Calculated properties

ωB97X-D3(BJ) gives gaseous SnCl4(OMe2) (name: tetrachloro(dimethyl ether)tin) a largest Cl-Sn-O angle of 177 degrees.
ωB97X-D3(BJ) gives gaseous SnCl3(OMe) (name: trichloro(methoxo)tin) a largest Cl-Sn-O angle of 110 degrees.
ωB97X-D3(BJ) predicts that gaseous SnCl3(OSiMe3)⁺ (doublet, cation of: trichloro(trimethylsiloxo)tin) has a largest Cl-Sn-O angle of 107 degrees.
ωB97X-D3(BJ) predicts that gaseous SnCl3(OPh)⁻ (doublet, anion of: trichloro(phenoxo)tin) has a largest Cl-Sn-O angle of 101 degrees.
ωB97X-D3(BJ) gives gaseous SnCl3(OSiH3)⁻ (doublet, anion of: trichloro(siloxo)tin) a largest Cl-Sn-O angle of 99 degrees.
ωB97X-D3(BJ) gives gaseous SnCl4(thf) (name: tetrachloro(tetrahydrofuran)tin) a largest Cl-Sn-O angle of 179 degrees.
ωB97X-D3(BJ) gives gaseous SnCl3(OtBu)⁻ (doublet, anion of: (tert-butoxo)trichlorotin) a largest Cl-Sn-O angle of 103 degrees.